Simulation summary

r2SCAN gives a PdBa2O3(101) slab (Immm, orthorhombic) (terminated by Ba over O) a theoretical surface bandgap E_g of 0.29 eV.

r2SCAN gives a 4H-AlN(10-10) slab (terminated by AlN over Al2N2) a theoretical surface bandgap E_g of 1.64 eV.

r2SCAN+U gives a clinopyroxene FeCaGe2O6(010) slab (terminated by 2 O over Ca) a theoretical surface bandgap E_g of 1.48 eV.

r2SCAN+rVV10 predicts that the (001) surface of Ba5P4 (Pnma) (ending in 2 Ba over 2 Ba and P) has a theoretical surface bandgap E_g of 0.81 eV.

r2SCAN+rVV10 predicts that an AlGaBaSe4(210) slab (P4/nbm, tetragonal) (terminated by BaSe (out of BaGaAlSe2) over Se, GaAlSe (out of BaGaAlSe2) and Se) has a theoretical surface bandgap E_g of 2.26 eV.

r2SCAN+rVV10 predicts that the (110) surface of cubic BaCl2 (Fm-3m) (ending in half a plane of BaCl2 over BaCl2) has a theoretical surface bandgap E_g of 5.80 eV.

r2SCAN gives a Pb3O4(100) slab (Pbam, orthorhombic) (terminated by 2 O over 3 Pb) a theoretical surface bandgap E_g of 1.35 eV.

r2SCAN gives the (101) surface of SrAgVO4 (P21/m) (ending in O over 3 O) a theoretical surface bandgap E_g of 2.90 eV.

r2SCAN predicts that a MgSrB2O5(10-1) slab (P21/c, monoclinic) (terminated by O over a half layer of B4O4, O, O and Mg) has a theoretical surface bandgap E_g of 3.88 eV.

r2SCAN+U gives a VSiF6(10-14) slab (R-3, rhombohedral) (terminated by F over F and VSiF2) a theoretical surface bandgap E_g of 1.93 eV.

r2SCAN+rVV10 predicts that the (010) surface of UTe4Br5 (P-1) (ending in Br over Br, Br and Br) has a theoretical surface bandgap E_g of 0.94 eV.

r2SCAN gives a PtAsP(110) slab (P213, cubic) (terminated by As over Pt2AsP) a theoretical surface bandgap E_g of 0.29 eV.

r2SCAN gives a chalcopyrite SnBeAs2(110) slab (terminated by As over BeSn) a theoretical surface bandgap E_g of 0.57 eV.

r2SCAN+rVV10 predicts that the (130) surface of Sr3P4 (Fdd2) (ending in P over 3 P) has a theoretical surface bandgap E_g of 0.54 eV.

r2SCAN predicts that a Ti2YO5(111) slab (Pmmn, orthorhombic) (terminated by O over O, O and TiO) has a theoretical surface bandgap E_g of 0.00 eV.

r2SCAN+rVV10 predicts that a PdPb2Br6(001) slab (P21/c, monoclinic) (terminated by Br over Br and Pb) has a theoretical surface bandgap E_g of 1.34 eV.

r2SCAN gives a Pt2KS3(0001) slab (R-3m, rhombohedral) (terminated by K over 3 S) a theoretical surface bandgap E_g of 1.42 eV.

r2SCAN gives an InScO3(100) slab (Pnma, orthorhombic) (terminated by 2 O over O) a theoretical surface bandgap E_g of 2.27 eV.

r2SCAN gives a post-perovskite SnCaO3(130) slab (terminated by CaO over 2 O) a theoretical surface bandgap E_g of 2.46 eV.

r2SCAN+rVV10 predicts that a TaCuBaS4(11-2) slab (P21/m, monoclinic) (terminated by CuS over BaS) has a theoretical surface bandgap E_g of 1.49 eV.

r2SCAN gives the (10-14) surface of rhombohedral NaAsF6 (R-3) (ending in F over F) a theoretical surface bandgap E_g of 6.01 eV.

r2SCAN+U gives a CoB2S4O16(10-1) slab (P21/c, monoclinic) (terminated by O (out of 3 O) over O, S, a half layer of O, O, S, BO, 2 O (out of 3 O) and Co) a theoretical surface bandgap E_g of 2.81 eV.

r2SCAN predicts that a RuNa2O3(111) slab (C2/c, monoclinic) (terminated by O over O and Na3Ru) has a theoretical surface bandgap E_g of 0.46 eV.

r2SCAN gives a Cu2SrO3(101) slab (Cmmm, orthorhombic) (terminated by Cu2SrO3 over Cu2SrO3) a theoretical surface bandgap E_g of 0.45 eV.

r2SCAN+U gives an A-site-ordered perovskite Fe4Cu3GdO12(100) slab (terminated by a half layer of O over a half layer of Fe, a half layer of O and 2 O) a theoretical surface bandgap E_g of 0.36 eV.

r2SCAN+rVV10 gives a sphalerite-type CdTe(110) slab (terminated by CdTe over CdTe) a theoretical surface bandgap E_g of 1.17 eV.

r2SCAN predicts that a β-Ca3N2(0001) slab (terminated by N over 3 Ca) has a theoretical surface bandgap E_g of 0.00 eV.

r2SCAN gives a Mg2Ge2As3P(30-1) slab (C2, monoclinic) (terminated by Mg2Ge2As3P over Mg2Ge2As3P) a theoretical surface bandgap E_g of 0.90 eV.

r2SCAN gives a SnBa2S3F2(001) slab (Pnma, orthorhombic) (terminated by 2 S over a half layer of Ba and S) a theoretical surface bandgap E_g of 2.68 eV.

r2SCAN+rVV10 predicts that a C12H10Cl3N2Sb(001) slab (P-1, triclinic) (terminated by Cl over 5 H) has a theoretical surface bandgap E_g of 1.95 eV.

r2SCAN+rVV10 gives a ZnCd2Se3(010) slab (Imm2, orthorhombic) (terminated by CdSe over ZnSe) a theoretical surface bandgap E_g of 1.18 eV.

r2SCAN predicts that a Zn2SrAs2(10-12) slab (P-3m1, trigonal) (terminated by As over Zn) has a theoretical surface bandgap E_g of 0.72 eV.